gaseous CuCp(CNMe), name: (cyclopentadienyl)(methyl isocyanide)copper by r2SCAN-D4//ωB97X-D3(BJ) (remark: not checked against measurements) → VIE 7.04 eV, IE_ad 6.97 eV
the reaction SiOC(CH3)(CHC(CH3)(O))* → acac* + Si* on Si-terminated NiSi2(111), acac: acetylacetonate by harmonic transition-state theory on optB88-vdW//rev-vdW-DF2 (remark: the same calculation in rev-vdW-DF2 missed its lab check on barriers) → log10 of the forward rate constant in s⁻¹ at 200 °C 3.3, log10 of the forward rate constant in s⁻¹ at 300 °C 5.2, log10 of the forward rate constant in s⁻¹ at 400 °C 6.6, lg(k_rev/s⁻¹) at 300 °C, site-normalised, unit coverages 5.6
polar o-phase (Pca21) Hf0.5Zr0.5O2 (101) film with 4 layers of metal ions and vacuum on both sides, polar axis: c, ordering: alternate Hf/Zr planes, supercell: 1×2, O²⁻ transferred from negative to positive face: 1 per 74 Å² by one-shot HSE06 on r2SCAN+rVV10 orbitals and geometries (remark: not checked against measurements; it may have no barrier to the lower form; only metastable; the k-mesh can miss a band edge) → bulk-referenced electron affinity (positive polarization face) 1.75 eV, electron affinity χ of the negatively poled surface, referenced to the bulk conduction band minimum 1.57 eV
adsorbed Si atom on RhAl(110) with mixed Al–Rh termination, Si at 1.3 at./nm², strongest binding site by r2SCAN+rVV10 on rescaled rev-vdW-DF2 geometries (remark: the same calculation in rev-vdW-DF2 missed its lab check on pure metals) → adsorption energy (Si taken from solid Si, negative if exothermic) -0.06 eV
the gas-phase reaction Zr(NMe2)2 → Zr(NMe2) + NMe2 by a collision-limit estimate on r2SCAN-D4//PBE0-D3(BJ) (remark: not checked against measurements; a ground state's spin is unsure) → log10 of the upper limit to the high-pressure-limit rate constant (s⁻¹) at 200 °C -21.5, log10 of the upper limit to the high-pressure-limit rate constant (s⁻¹) at 300 °C -14.4, log10 of the upper limit to the high-pressure-limit rate constant (s⁻¹) at 400 °C -9.4
O dangling bond (backed by one Si) with added H near the interface of SiO2 on Si(001), z = 4.0 Å into amorphous SiO2, with z = 0 at interface 1 by DFT (r2SCAN) (remark: one site in one model; a lower structure may be missing; the same calculation in HSE06 missed its lab check) → ΔE_rxn for passivation (ref. molecular H2, E_F at Si midgap, neg. = exothermic) -1.59 eV
exit-channel complex of the gas-phase MoO2Cl2 + H → MoO2Cl + HCl abstraction, doublet spin state by PW6B95-D3(BJ)//ωB97X-D3(BJ) (remark: not checked against measurements) → enthalpy at 298 K with respect to the infinitely separated reactants -63.3 kJ/mol
amorphous HfO2 film on amorphous InGa3Zn2O8, Ga atom (bonded to 6 O at 1.89 to 2.30 Å; 2.2 Å into the amorphous InGa3Zn2O8 from the interface) in a stack by PBEsol ΔSCF on HSE06 geometries (remark: atoms' shifts narrowly missed their lab check; one small model of the interface) → ΔE_B(Ga 2p) referenced to the average line position inside the a-InGa3Zn2O8 layer -0.24 eV, Ga 2p BE shift due to initial-state effects, relative to the average BE inside the a-InGa3Zn2O8 layer -0.28 eV, core-hole screening contribution to the Ga 2p shift with respect to the average line in the interior of the amorphous InGa3Zn2O8 0.04 eV
LaRu2Si2 in I4/mmm, r2SCAN-relaxed structure by r2SCAN with spin–orbit coupling → a-axis ρ₀λ figure of merit in the constant-mean-free-path approximation 25.1 ×10⁻¹⁶ Ω m², ρ₀λ product along c (constant mean free path approximation) 10.3 ×10⁻¹⁶ Ω m², resistivity scaling figure of merit ρλ (constant-λ approximation, from orientation-averaged σ) 17.0 ×10⁻¹⁶ Ω m²
rutile TiO2 with 1 Ti replaced by Hf in a supercell of 8 formula units, (110) epi film, biaxial strain 0%, SG C2/m, ideal rutile axes a ≤ b by DFT (LDA) (remark: not checked against measurements; for one orientation of the dopants) → lattice constant a 4.587 Å, lattice constant b 4.587 Å, c-axis lattice constant 2.955 Å, unit-cell volume per formula unit (V/Z) 31.09 Å^3, maximum absolute deviation of the lattice angles α, β, γ from 90° 0.4 degrees
monoclinic hafnium oxide in P2_1/c, carbon substituting for oxygen adjacent to titanium substituting for hafnium, global-minimum configuration found for each charge state by DD-r2SCAN (remark: not checked against measurements) → algebraically smallest eigenvalue of P_ij, the elastic dipole tensor, in the +4 charge state with E_F at the valence-band edge (positive if the crystal expands) -3.2 eV, second-largest principal value of the elastic dipole tensor P_ij at q = +4 with the Fermi level at the valence band edge (positive sign for expansion) 4.3 eV, elastic dipole tensor, max. principal value (q = +4, E_F at VBM, > 0 for expansion) 10.6 eV
α-cristobalite SiO2(101) with 4.9 single silanols per nm², C atom (in C6H18HfMgN3O; bonded to 3 H and N; one of 6 alike) of the adsorbed product of the step Mg-O-H* + Hf(NMe2)4 → Mg-O-Hf(NMe2)3* + HNMe2 (earlier: MgCp2 binds at O-H and loses Cp as CpH, then H2O replaces the grafted group's Cp with OH, releasing CpH), coverage 0.61 per nm² by PBEsol ΔSCF on r2SCAN+rVV10 geometries (remark: its lab check passed, but had no case like this; the product may have lower forms) → C 1s XPS peak position on a binding-energy scale zeroed at the adsorbate-free surface's vacuum level and calibrated with one measured line 291.39 eV
the CsCl-type RuAl(110) / 28.6 O atoms per nm² / CsCl-type RuAl(110) junction, listed from the bottom up, close-packed rows parallel by DFT (r2SCAN) (remark: this method missed its lab check; an idealized interface; the parted faces rebuild; a lower structure may exist) → work of separation W_sep at the weakest plane 2.25 J/m^2
ordered PbZr0.5Ti0.5O3 in R3m, aluminum at an interstitial site by r2SCAN with HSE06 band edges (remark: a lower state may be missing; a further charge may be stable) → q_max (stable charge states) 3 e, lowest stable net charge 1 e
alpha-titanium, diffusion of the Mo(Ti)-Va(Ti) complex, path: the lowest for long-range travel by DFT (PBEsol) → migration energy barrier 0.38 eV
polar o-Hf0.5Zr0.5O2 with 3.12% of the cations replaced by Mg and 1.56% of the O sites left vacant as compensation, (001) thin film, in-plane biaxial strain -2%, one Zr16Hf15MgO63 quasirandom supercell, homogeneous ferroelectric switching along the polar/spacer layer-exchange path by HSE06 on r2SCAN+rVV10 geometries → calculated band gap (at the transition state) 5.5 eV
amorphous indium-gallium oxide (3:1 In:Ga), O atom (bonded to 2 In and 2 Ga; 2.63 Å from the defect) at interstitial H (charge -1; as a hydroxyl; nearest metals In at 2.6 Å, In at 2.6 Å, In at 2.7 Å, Ga at 2.8 Å and Ga at 2.9 Å) by DFT (r2SCAN) (remark: not checked against measurements; a learned potential made the glass; it may ionize in a larger cell; metals trap two of the electrons, and in HSE06 such forms are almost never as stable as charge +1; without the cell's charged background, about 0.2 eV higher per unit of positive charge; with the core hole its sign may differ) → initial-state oxygen 1s core-electron binding energy minus its mean value in the film without defects 0.82 eV, ΔE_B(O 1s, initial state) with respect to the same site in the defect-free cell 0.10 eV
diamond cubic silicon, cadmium at an interstitial site, charge +1, spin 1/2, about Td symmetry, nucleus: Cd with 10 Si at 2.53 to 2.80 Å, part of the defect and with the most spin by PBEsol on HSE06 geometries (remark: this charge is never the stable one; probably depends on the cell's size; the isotropic part lacks core polarization) → ¹¹¹Cd isotropic hyperfine coupling constant -3056 MHz, ¹¹¹Cd dipolar hyperfine constant A_dip (A∥ = A_iso + 2A_dip) 0.00 MHz
amorphous indium gallium zinc oxide with an atomic ratio of In:Ga:Zn = 5:1:6, O atom (bonded to 1 In and 3 Zn; 3.51 Å from the defect) at interstitial H (charge +1; as a hydroxyl; nearest metals Zn at 2.4 Å, Zn at 2.4 Å, In at 2.5 Å, Zn at 2.8 Å and In at 2.9 Å) by DFT (r2SCAN) (remark: such values missed their lab check; a learned potential made the glass) → ¹⁷O NMR quadrupolar coupling parameter C_Q -2.93 MHz, quadrupole asymmetry parameter η 0.46
Cu (copper) in Fm-3m, self-supporting film (orientation (100), thickness 1.07 nm), 6-layer slab by PBEsol on rescaled r2SCAN geometries (remark: not checked against measurements) → excess energy with respect to bulk at 0 K 0.235 eV/atom, excess energy per unit nominal surface area at 0 K 1.78 J/m^2
gas-phase dissociation InCl(NMe2)2 → In(NMe2)2 + Cl by r2SCAN-D4//ωB97X-D3(BJ) (remark: not checked against measurements) → ΔE_diss(0 K) 3.82 eV
a-InGaZnO4 (cooling rate 3 K/ps), Zn atom (neighbours O at 1.99, 1.99 and 2.02 Å; H at 1.73 Å; nearest metal Ga at 3.08 Å; 1.73 Å from the defect) at interstitial H (charge -1; as H on metal; nearest metals Zn at 1.7 Å, Ga at 1.8 Å, Ga at 3.0 Å, Zn at 3.3 Å and Ga at 3.3 Å) by DFT (r2SCAN) (remark: such values missed their lab check; a learned potential made the glass; usually not the lowest form at this charge; includes a lasting rearrangement of the glass) → ⁶⁷Zn quadrupolar coupling constant C_Q -5.9 MHz, quadrupole asymmetry parameter η 0.71
H2Se on clean Rh(111), coverage 1.01 per nm², reacted: split into Se (on Rh) and 2 × H (on Rh), 2 Se-H bonds opened by RPBE (remark: the same calculation in r2SCAN+rVV10 missed its lab check; other products may be lower) → ΔE_ads, reactive, from the gas phase (exothermic < 0) -2.97 eV
OH-terminated amorphous Al2O3 (7.2 OH nm⁻²), tetrakis(dimethylamido)hafnium adsorbed on a full inhibitor layer of bis(dimethylamino)dimethylsilane (bound by SiMe2(NMe2)2 + H* → SiC4H12N* + C2H7N; 1.8 per nm²), less one molecule per cell,, cell footprint 1.11 nm² by transition-state theory on optB88-vdW//r2SCAN+rVV10 (remark: not checked against measurements; crowded by its periodic images; one patch of a glass that a learned potential made; the slab has a lower form; with estimated vibrations) → activation energy of non-dissociative desorption at 250 °C (Arrhenius) 1.59 eV, common logarithm of k_des in s⁻¹ for the molecularly adsorbed species leaving intact at 150 °C 3.3, common logarithm of k_des in s⁻¹ for the molecularly adsorbed species leaving intact at 250 °C 6.9, common logarithm of k_des in s⁻¹ for the molecularly adsorbed species leaving intact at 350 °C 9.4